DFT results

PBEsol gives Ag2CuSn (Pmm2) a density of states within about 0.2 eV of the Fermi level of 0.259 states/eV per atom. PBE gives TiFe3Co2 (Cmmm) (under biaxial strain of -1% in the (010) plane) (remark: doubtful) a volume of 12 Å³/atom. PBEsol predicts that Al3P2As (P3m1) has a lowest optical phonon at the zone centre (negative if imaginary) of 74.80 cm⁻¹, a mean electronic relative permittivity of 8.709, a long-wavelength refractive index (mean over directions) of 2.951 and a birefringence (extraordinary less ordinary index) of -0.003. BLYP predicts that α-Ga4GeO8 (C2/m) has a hole mass (harmonic mean over directions) of 3.083 m_e. HSE06@PBE gives InAl2P3 (Cmc21) a theoretical band gap of 2.5 eV. PBEsol predicts that Co3GeSnS2 (R-3m) (ferromagnetic order) has a density of states within about 0.4 eV of the Fermi level of 0.568 states/eV per atom, a spin polarisation near the Fermi level of 7.23 % and a largest spin moment on one atom of 0.171 μB. PBEsol gives Mg2ZnO3 (Pmmm) (P = 4.5 GPa) a longest distance from O to its first shell of neighbours of 2.117 Å and a change in volume of -2.488 %. GFN1-xTB (tight binding) predicts that zinc-blende SiSn has a shear modulus (Hill average) of 24.07 GPa, a Young's modulus (Hill average) of 64.14 GPa, an elastic constant C11 of 85.49 GPa, an elastic constant C12 of 52.87 GPa, an elastic constant C44 of 31.25 GPa and a Poisson's ratio (Hill average) of 0.332. PBE predicts that NaLiBa2Bi2 (P-62m) has a formation energy of -0.8 eV/atom. r2SCAN gives SnTiSe4 (I-4) a hole mass (harmonic mean over directions) of 0.680 m_e. PBEsol gives Ga6AlP2As5 (Cm) a volume of 22 Å³/atom. PW91 predicts that ZrGeSi2O8 (C2) has a theoretical smallest direct gap of 4.255 eV.